1. Sr3YCr2O8 (P1): r2SCAN+U and HSE06 ε(0) 19
2. NaCaMn2(HPO4)2(PO4) (C2/c, No. 15): r2SCAN+U and HSE06 ε(0) 8
3. AlF3 (P4/nmm, No. 129): DFT-r2SCAN ε(0) 5 [experiment: AlF3 (R-3c): static permittivity 6]
4. trigonal KLiSO4: DFT-r2SCAN ε(0) 5
5. Ba6TeSe5 (C2/m, No. 12): r2SCAN and r2SCAN+rVV10 ε(0) 12
6. ZnAl10O16 (R3m, No. 160): DFT-r2SCAN ε(0) 8
7. La4N2Te2S (C2/m, No. 12): r2SCAN and r2SCAN+rVV10 ε(0) 20
8. FeRhNbO6 (P4_2nm, No. 102): PBEsol+U ε(0) 56
9. LiGaCl4 (P2_1/c, No. 14): DFT-r2SCAN ε(0) 6
10. HfAs2O7 (C2/c, No. 15): DFT-r2SCAN ε(0) 10
11. ThP2S6 (P4_2/m, No. 84): r2SCAN and r2SCAN+rVV10 ε(0) 8
12. La5AgS8 (I-4, No. 82): DFT-r2SCAN ε(0) 28
13. NaAg(NO2)2 (Fdd2): DFT-r2SCAN ε(0) 6 [experiment: NaAg(NO2)2 (phase not stated): static permittivity 4.5 (298 K, at 9.4 GHz)]
14. Tb2O2S (P-3m1, No. 164): DFT-r2SCAN ε(0) 13
15. 4H-SnS2 (P63mc): r2SCAN and r2SCAN+rVV10 ε(0) 13 [experiment: SnS2 (P-3m1): static permittivity 17.8 (in the basal plane, infrared reflectivity)]
16. AgZn2AlS4 (I-42m, No. 121): DFT-r2SCAN ε(0) 8